Computed values

compound & space group & case & functional & remark & result \\
\hline
VCo5 & Cmmm & (010) surface, 10.5 Å film & PBEsol+SOC & doubtful & DOS within ~0.2 eV of EF 1.246 states/eV per atom; max. atomic spin moment ms 1.212 μ_B; maximum magnitude of the site-projected orbital moment 0.078 μ_B \\
Ag3AlGa2S6 & P31m & - & DFT-r2SCAN & - & formation energy per atom -0.61 eV atom⁻¹ \\
RbCuMnTeS & C222_1, orthorhombic & - & DFT-HSE06 & not the ground state & formation energy per atom -0.90 eV atom⁻¹ \\
Pd3Sn4 & P-1, triclinic & - & DFT-r2SCAN & - & unit-cell parameter a 4.218 Å; b-axis length 5.525 Å; c-axis length 6.722 Å; mass per unit volume 9.150 g/cm³; mean NN distance 2.711 Å; Pd–neighbour distance averaged over the 8 closest atoms 2.795 Å \\